Calculated properties

crystal, space group, case, method, biaxial modulus (at small strain) [GPa]
BAs (boron arsenide), F-43m, "in biaxial tension in (110), equal strains in the plane, free along its normal", r2SCAN meta-GGA, 365
SiC (silicon carbide), F-43m, "in biaxial tension in (111), equal strains in the plane, free along its normal", r2SCAN meta-GGA, 621
PtAl2 (platinum dialuminide), Fm-3m, "fluorite-type structure, in biaxial tension in (111), equal strains in the plane, free along its normal", r2SCAN meta-GGA, 205